compound	space group	system	functional	remark	result
TaNbSnO6	C2, No. 5	-	PBEsol0+SOC	-	calculated band gap 3.40 eV
MgSc3Ni8	Cm, No. 8	Co on the Ni site (Co_Ni) (site 1 of 4), 1 in 24	r2SCAN	doubtful	total spin magnetic moment of the cell 2.332 μB
Hf2ZnN	R-3m, No. 166	(11-20) slab, 8.0 Å film	r2SCAN	-	average DOS within approximately ±0.2 eV of the Fermi level 0.502 states/eV per atom
As4SO3	P1	-	rVV10	-	volume per atom 19.2 Å³ per atom
K3NiO2	P42/mnm, No. 136	(100) slab, 6.0 Å film	HSE06	-	magnetic moment 0.17 μB per atom
Ge3Si2	I-4m2, No. 119	Bi on the Si site (Bi_Si) (site 1 of 2), 1 in 20	MS-PBEl	doubtful: it includes the strain energy of another functional's geometry	ΔE_sub 1.52 eV
Cs2HfCl4Br2	C2/m, No. 12	(010) slab, 14.7 Å film	r2SCAN	-	ionization potential (IP) 6.88 eV
MnIr3	Pm-3m, No. 221	(111) slab, 8.7 Å film	r2SCAN	-	vacuum work function 5.11 eV
lutetium pyrogermanate (Lu2Ge2O7)	C2/m, No. 12	-	CAM-B3LYP	-	calculated width of the largest electronic gap close to EF 8.899 eV; calculated E_LUMO − E_HOMO 8.899 eV
Nb5Pd4Au	P4/mmm	(110) surface, 3.9 Å film	r²SCAN+SOC	doubtful: it includes the strain energy of another functional's geometry	specific surface energy 2.14 J/m2
In3AlO6	P-6m2, No. 187	(11-20) slab, 6.8 Å film	HSE06	-	mean NN distance 1.965 Å; distance between the top and bottom atomic planes of the slab 5.805 Å; min. internuclear distance 1.757 Å
RhNiPt3	Cm, No. 8	-	r2SCAN	-	ΔEf -0.06 eV/atom